DFT results

compound	symmetry	system	method	remark	l = 1 component of the spin population in the atom's PAW sphere [electrons]
tetragonal germanium dioxide	-	zinc substitutional on germanium ($\mathrm{Zn_{Ge}}$), charge +1, spin 3/2, about C2h symmetry, nucleus: O with 2 Ge at 1.84 to 1.89 Å and 1 Zn at 1.95 Å, 2.53 Å from the atom with the most spin, mean of 2 alike	HSE06	-	0.176
wurtzite AlN	P63mc	Be on Al's site next to Sc on Al's site, charge 0, spin 1/2, about C1 symmetry, nucleus: N with 4 Al at 1.89 to 1.90 Å, 2.88 Å from the atom with the most spin	HSE06	-	0.032
m-hafnium oxide	-	silicon–zirconium defect pair ($\mathrm{Si_{Hf}}$–$\mathrm{Zr_{Hf}}$), charge +1, spin 1/2, about C1 symmetry, nucleus: O with 3 Hf at 2.07 to 2.18 Å and 1 O at 2.18 Å, with the most spin	HSE06	-	0.428
alpha-alumina	-	cadmium substitutional on aluminum ($\mathrm{Cd_{Al}}$), charge +1, spin 1, about C3 symmetry, nucleus: O with 3 Al at 1.84 to 1.96 Å and 1 Cd at 2.04 Å, 2.8 Å from the atom with the most spin, mean of 3 alike	HSE06	-	0.202
zircon-type hafnium silicate	-	lanthanum–hydrogen defect pair ($\mathrm{La_{Hf}}$–$\mathrm{H_{i}}$), charge +1, spin 1/2, about C1 symmetry, nucleus: O with 1 Si at 1.65 Å and 1 Hf at 2.08 Å, with the most spin	HSE06	the defect's images may have set the spin's place	0.468
β-silicon nitride	-	boron–magnesium defect pair ($\mathrm{B_{Si}}$–$\mathrm{Mg_{Si}}$), charge -2, spin 1/2, about Cs symmetry, nucleus: N with 3 Si at 1.72 to 1.76 Å, 2.87 Å from the atom with the most spin, mean of 2 alike	HSE06	-	0.035